When orthorhombic Mg₆ZnBi (Amm2, no. 38) is calculated with DFT-r2SCAN, the DOS at EF is 0.40 per eV per atom.

We ran DFT-r2SCAN on orthorhombic Ca₂LaCu₄Si₄ (Immm, no. 71) and found that its DOS at EF is 0.41 per eV per atom.

We ran DFT-r2SCAN on monoclinic Ca₂Mn₂C₃ (C2/m, no. 12) and found that its DOS at EF is 0.34 per eV per atom.

We ran DFT-r2SCAN on tetragonal Ta₄CoP (I422, no. 97) and found that its DOS at EF is 0.32 per eV per atom.

We ran DFT-r2SCAN on hexagonal ErNi₂Al₃ (P6/mmm, no. 191) and found that its DOS at EF is 0.35 per eV per atom.

We ran DFT-r2SCAN on Ca2IrAuN (P4/mmm) and found that its DOS at EF is 0.34 per eV per atom.

When tetragonal MoNi₁₂Ga₃ (P4/mmm, no. 123) is calculated with DFT-r2SCAN, the DOS at EF is 0.44 per eV per atom.

When cubic FeRh₆Ir (Fm3̄m, no. 225) is calculated with DFT-r2SCAN, the DOS at EF is 0.86 per eV per atom.

We ran DFT-r2SCAN on hexagonal LaPtGe (P6̄m2, no. 187) and found that its DOS at EF is 0.69 per eV per atom.

When Na3PtH4 (Cmcm) is calculated with DFT-r2SCAN, the DOS at EF is 0.10 per eV per atom.

We ran DFT-r2SCAN on hexagonal TiAgAl₆ (P6̄m2, no. 187) and found that its DOS at EF is 0.38 per eV per atom.

We ran DFT-r2SCAN on Heusler ScCu₂Ga and found that its DOS at EF is 0.32 per eV per atom.

We ran DFT-r2SCAN on tetragonal BaCu₉Si₄ (I4/mcm, no. 140) and found that its DOS at EF is 0.16 per eV per atom.

We ran DFT-r2SCAN on monoclinic CaMnAl₁₁ (C2/m, no. 12) and found that its DOS at EF is 0.40 per eV per atom.

When ZrPdSi (Pnma) is calculated with DFT-r2SCAN, the DOS at EF is 0.073 per eV per atom.

We ran DFT-r2SCAN on tetragonal WPt₁₄Cu (P4/mmm, no. 123) and found that its DOS at EF is 1.09 per eV per atom.

We ran DFT-r2SCAN on Sr2CaPt2 (Immm) and found that its DOS at EF is 0.37 per eV per atom.

When tetragonal Nb₂Ru₅SiB₂ (P4/mbm, no. 127) is calculated with DFT-r2SCAN, the DOS at EF is 0.33 per eV per atom.

We ran DFT-r2SCAN on hexagonal EuHgSn (P6₃mc, no. 186) and found that its DOS at EF is 0.14 per eV per atom.

We ran DFT-r2SCAN on LaCu2Ga3 (P6/mmm) and found that its DOS at EF is 0.29 per eV per atom.

When Fe4CoSi (P4/mmm) is calculated with DFT-r2SCAN, the DOS at EF is 0.52 per eV per atom.

When orthorhombic La₅CoSn₂ (Pbam, no. 55) is calculated with DFT-r2SCAN, the DOS at EF is 0.45 per eV per atom.

We ran DFT-r2SCAN on orthorhombic CuNiAsS₂ (Cmc2₁, no. 36) and found that its DOS at EF is 0.40 per eV per atom.

When monoclinic Zr₅Fe₂ (C2/c, no. 15) is calculated with DFT-r2SCAN, the DOS at EF is 1.02 per eV per atom.

When orthorhombic Cr₃PdB₃ (Cmcm, no. 63) is calculated with DFT-r2SCAN, the DOS at EF is 0.35 per eV per atom.

When hexagonal YMgSn (P6̄2m, no. 189) is calculated with DFT-r2SCAN, the DOS at EF is 0.46 per eV per atom.

When orthorhombic Sc₂PtSe (Cmcm, no. 63) is calculated with DFT-r2SCAN, the DOS at EF is 0.70 per eV per atom.

We ran DFT-r2SCAN on Ir2InGa (P4/mmm) and found that its DOS at EF is 0.28 per eV per atom.

We ran DFT-r2SCAN on tetragonal La₂CuZn₄Al₃ (P4̄m2, no. 115) and found that its DOS at EF is 0.46 per eV per atom.

When TiW (P21/m) is calculated with DFT-r2SCAN, the DOS at EF is 1.34 per eV per atom.

When orthorhombic Ca₆Au₅Ga (Immm, no. 71) is calculated with DFT-r2SCAN, the DOS at EF is 0.57 per eV per atom.

When RbP (Pnma) is calculated with r²SCAN+rVV10, the DOS at EF is 0.30 per eV per atom.